Computed values

baddeleyite-type HfO2, nitrogen dopant on an oxygen site, at the O site with 4 Hf neighbors (average distance 2.20 Å), spin moment 1 μB in the 0 charge state and 0 μB in the -1 charge state, with the 0 charge state in a metastable structure / HSE06 (remark: one charge is never the lowest (negative U); such energies were too low in their lab check) / vertical luminescence energy for conduction-band electron capture, initial defect charge 0 2.97 eV / vertical excitation energy from the defect level to the CBM, initial charge state -1 5.36 eV
bare Cu(111), C atom (bonded to 3 F, and to Cu of the surface) of intact adsorbed CF3, coverage 1.14 per nm² / r2SCAN+rVV10 / C–F bond length 1.37 Å / adsorbate–substrate bond distance d(C–Cu) 1.97 Å / Δz above the uppermost heavy atom of the adsorbate-free surface 2.1 Å
single Pd adatom on a free-standing h-BN monolayer containing a single B vacancy / rev-vdW-DF2 on r2SCAN+rVV10 geometries (remark: the same calculation in r2SCAN+rVV10 missed its lab check) / E_ads at the most favorable site, referenced to the isolated atom, positive for binding 5.83 eV / energy at the penetration transition state, referenced to the free atom -4.29 eV / lowest-energy-site energy with respect to an adatom on the pristine monolayer -4.73 eV / saddle-point energy for permeation through the sheet, relative to an adatom on the pristine sheet -3.18 eV
wurtzite GaN doped with 8.33% Er on the cation sites, relaxed lattice parameters and positions (zero stress), one Ga44Er4N48 SQS, no configurational averaging / PBEsol (remark: the same calculation in r2SCAN+rVV10 missed its lab check) / electronic dielectric constant in the basal plane 6.05 / electronic dielectric constant along [0001] 6.23